Computed values

Task: estimate the r2SCAN+rVV10 result for a free-standing (011) film of 12 cation layers cut from monoclinic (P21/c) ZrO2 (bare) (remark: not checked against measurements).
Answer: mean bond length in cation layer 1 (counted from the surface, mean of both faces) 2.078 Å, mean bond length in cation layer 2 (counted from the surface, mean of both faces) 2.138 Å, mean bond length in cation layer 3 (counted from the surface, mean of both faces) 2.141 Å, mean bond length in cation layer 4 (counted from the surface, mean of both faces) 2.145 Å, mean bond length in cation layer 5 (counted from the surface, mean of both faces) 2.143 Å and mean bond length in cation layer 6 (counted from the surface, mean of both faces) 2.143 Å

Task: estimate the r2SCAN+rVV10 result for a freestanding (010)-oriented nonpolar Pbcn Hf<sub>0.5</sub>Zr<sub>0.5</sub>O<sub>2</sub> thin film with a thickness of 5 cation layers (indexed on a 4.9 × 5.7 × 5.2 Å cell, Hf and Zr in alternate planes, bare) (remark: not checked against measurements).
Answer: mean bond length in cation layer 1 (counted from the face with the higher vacuum level) 2.042 Å, mean bond length in cation layer 2 (counted from the face with the higher vacuum level) 2.088 Å, mean bond length in cation layer 3 (counted from the face with the higher vacuum level) 2.089 Å, mean bond length in cation layer 4 (counted from the face with the higher vacuum level) 2.088 Å and mean bond length in cation layer 5 (counted from the face with the higher vacuum level) 2.044 Å